Simulation summary

amorphous GeSe, reaction Ge-Ge + H2O → Ge-OH + H-Ge of one molecule with one Ge-Ge bond, at one 2.47 Å bond picked as typical, with the attacked Ge bonded to 2 Se and 2 Ge, and the leaving Ge to 2 Se and 2 Ge at angles of 91°, 102° and 151° to the bond; r2SCAN on r2SCAN+rVV10 geometries (remark: barely checked against measurements; a learned potential made the glass; probably about 0.2 eV too low, to judge by coupled cluster on molecules); transition-state energy (relative to the free gas and the empty glass) 2.08 eV; activation barrier (from the molecule's lowest state beside the bond) 2.42 eV
LaAlO3 glass, reaction Al-O + H2 → Al-H + H-O of one molecule with one Al-O bond, at one 1.76 Å bond picked for a low transition state, with the attacked Al bonded to 4 O, and the leaving O to 1 Al and 3 La at angles of 84°, 123° and 131° to the bond; r2SCAN+rVV10 (remark: barely checked against measurements; a learned potential made the glass; other bonds change too; probably about 0.2 eV too low, to judge by coupled cluster on molecules; the search is unsure in glasses with a metal; the attacked bond doesn't fully break; a higher saddle may lie on the way); transition-state energy (relative to the free gas and the empty glass) 1.01 eV